## CuCr2O6 in P-1, No. 2, (010) face, terminated by half a layer of Cu, with O beneath, from the bulk band edges
r2SCAN results
E_vac − E_CBM: 6.0 eV

## defect chalcopyrite ZnGa2Se4 in I-4, Se on Zn's site
HSE06 results
transition level ε(+2/+1) measured from the VBM: 0.18 eV
transition level ε(+2/+1) measured down from the CBM: 2.34 eV
transition level ε(+1/0) measured from the VBM: 0.61 eV
transition level ε(+1/0) measured down from the CBM: 1.91 eV
transition level ε(0/−1) measured from the VBM: 1.88 eV
transition level ε(0/−1) measured down from the CBM: 0.64 eV

## Y10RhAl3 in P6_3/mmc, No. 194, (0001) face, terminated by half a layer of Y, with 3 Y beneath
r2SCAN results
work function φ: 2.9 eV

## Pa in I4/mmm, (110) surface, ending in Pa over Pa
r2SCAN results
work function φ: 3.5 eV